Task: estimate the GGA-PBEsol result for TiV$_{3}$O$_{8}$ [C222] (remark: doubtful: the cell and its end members may not have kept one structure).
Answer: mixing energy relative to TiO$_{2}$ and VO$_{2}$ in the I41/amd structure 15.94 meV atom⁻¹